Computed values

Task: estimate the r2SCAN result for cubic Ge (germanium) in Fd-3m, cubic (stretched equally in all directions within (100), thickness unconstrained) (remark: on a k-mesh that may miss the band edges).
Answer: computed energy gap Eg at biaxial strain ε = 0% 0.31 eV, computed energy gap Eg at biaxial strain ε = 0.8% 0.14 eV, computed energy gap Eg at biaxial strain ε = 2% 0.12 eV, computed energy gap Eg at biaxial strain ε = 4% 0.10 eV, computed energy gap Eg at biaxial strain ε = 6% 0.00 eV and computed energy gap Eg at biaxial strain ε = 8% 0.00 eV